{"formula": "amorphous gallium-zinc oxide (1:2 Ga:Zn)", "case": "Zn atom (bonded to 4 O; 3.97 Å from the defect) at an O vacancy holding one H (charge -1; as H on metal; the missing O was bonded to 1 Ga and 2 Zn; nearest metals Zn at 1.3 Å, Zn at 2.0 Å, Ga at 2.7 Å, Ga at 3.2 Å and Ga at 3.4 Å)", "xc": "r²SCAN", "remark": "such values missed their lab check; a learned potential made the glass; metals trap two of the electrons, and in HSE06 such forms are almost never as stable as charge +1", "nuclear quadrupole coupling constant C_Q of ⁶⁷Zn [MHz]": 21.8, "EFG asymmetry parameter η": 0.30}
{"formula": "amorphous indium-zinc oxide (1:5 In:Zn)", "case": "Zn atom (bonded to 4 O; 3.50 Å from the defect) at an O vacancy (charge +2; the missing O was bonded to 2 In and 2 Zn; nearest metals Zn at 2.3 Å, Zn at 2.4 Å, In at 2.4 Å, In at 2.7 Å and Zn at 2.9 Å)", "xc": "r²SCAN", "remark": "such values missed their lab check; a learned potential made the glass", "nuclear quadrupole coupling constant C_Q of ⁶⁷Zn [MHz]": 21.4, "EFG asymmetry parameter η": 0.58}
{"formula": "amorphous indium-zinc oxide (1:2 In:Zn)", "case": "Zn atom (bonded to 4 O; 3.14 Å from the defect) at an O vacancy with one H 2.4 Å away (charge -1; as H on metal; the missing O was bonded to 2 In and 2 Zn; the metals nearest to the vacant site are In at 1.8 Å, Zn at 2.2 Å, In at 2.4 Å, Zn at 2.4 Å and Zn at 3.5 Å)", "xc": "r²SCAN", "remark": "such values missed their lab check; a learned potential made the glass; it may ionize in a larger cell; metals trap two of the electrons, and in HSE06 such forms are almost never as stable as charge +1; the sign means little, as η is near 1", "nuclear quadrupole coupling constant C_Q of ⁶⁷Zn [MHz]": -18.5, "EFG asymmetry parameter η": 0.98}
{"formula": "amorphous gallium-zinc oxide (1:5 Ga:Zn)", "case": "Zn atom (bonded to 5 O at 1.94 to 2.16 Å), defect-free, quenched sample 7", "xc": "r²SCAN", "remark": "such values missed their lab check; a learned potential made the glass", "nuclear quadrupole coupling constant C_Q of ⁶⁷Zn [MHz]": 19.8, "EFG asymmetry parameter η": 0.67}
{"formula": "amorphous InGaZnO_x (In/Ga/Zn molar ratio 1/3/2)", "case": "Zn atom (bonded to 4 O at 1.97 to 2.19 Å), defect-free, quenched sample 8", "xc": "HSE06 on r2SCAN geometries", "remark": "such values missed their lab check; a learned potential made the glass", "nuclear quadrupole coupling constant C_Q of ⁶⁷Zn [MHz]": 24.9}
{"formula": "amorphous Ga-Zn oxide (Ga:Zn = 1:1)", "case": "Zn atom (bonded to 4 O at 1.95 to 2.05 Å) (the higher in coupling of 2 such), defect-free, quenched sample 5", "xc": "HSE06 on r2SCAN geometries", "remark": "such values missed their lab check; a learned potential made the glass", "nuclear quadrupole coupling constant C_Q of ⁶⁷Zn [MHz]": 15.3}
{"formula": "amorphous In-Zn oxide (In:Zn = 1:3)", "case": "Zn atom (bonded to 4 O; 2.91 Å from the defect) at an O vacancy holding two H (charge +2; as one H on metal and a hydroxyl; the missing O was bonded to 3 In and 1 Zn; nearest metals Zn at 1.7 Å, In at 2.0 Å, In at 2.6 Å, In at 3.0 Å and In at 3.6 Å)", "xc": "r²SCAN", "remark": "such values missed their lab check; a learned potential made the glass", "nuclear quadrupole coupling constant C_Q of ⁶⁷Zn [MHz]": -12.3, "EFG asymmetry parameter η": 0.74}